First-principles data

formula	space group	case	method	remark	result
MgCd₃S₃Se	P3m1	at 1 GPa	hybrid DFT (HSE06)	-	calculated band gap Eg 2.05 eV
SrMgSbH	P3m1	-	DFT (r2SCAN)	-	CBM effective mass 0.29 m_0
CsC₂	I4/mmm	-	hybrid DFT (HSE06)	-	calculated band gap Eg 0.00 eV
HfZr₃Ru₄Sb₄	P4̄3m	-	r²SCAN+SOC	-	volume 20.9 A^3/atom
Ca₂La₄In₂SO	I4/mmm	-	DFT (r2SCAN)	-	E_form -1.35 eV atom⁻¹
SnSi3	R-3m	-	r²SCANh	-	calculated band gap Eg 0.75 eV
Mn₂FeSi	F4̄3m	on the lattice of Mn2FeGe	DFT (LDA)	doubtful	magnetic moment 0.50 μ_B/atom
Cs₂ZnCl₂Br₂	I4/mmm	-	r²SCAN+D3(BJ)	-	softest optical mode frequency at q = 0 (negative if unstable) -63.30 cm^-1; one-third of the trace of the high-frequency dielectric tensor 3.056; directionally averaged long-wavelength refractive index 1.748; signed birefringence (nε − nω) -0.013